{"formula": "cubic Li₂PdSb", "sg": "F-43m, No. 216", "case": "neutral Li vacancy defect (next to 4 Li and 4 Sb), 32-atom cell", "xc": "DFT-HSE06", "density of states N(E) averaged over approximately E_F ± 0.4 eV [states/eV per atom]": 0.285}
{"formula": "tetragonal Ba₂Cu₄SnSb₃", "sg": "P-4m2, No. 115", "case": "neutral Ba vacancy defect, 30-atom cell", "xc": "r2SCAN+D3(BJ)-ATM", "density of states N(E) averaged over approximately E_F ± 0.4 eV [states/eV per atom]": 0.382}
{"formula": "hexagonal SrCo₂Al₉", "sg": "P6/mmm, No. 191", "xc": "DFT-HSE06", "density of states N(E) averaged over approximately E_F ± 0.4 eV [states/eV per atom]": 0.133}
{"formula": "orthorhombic Ca₅Sn₂Sb", "sg": "Fmmm, No. 69", "xc": "r2SCAN+SOC", "density of states N(E) averaged over approximately E_F ± 0.4 eV [states/eV per atom]": 0.289}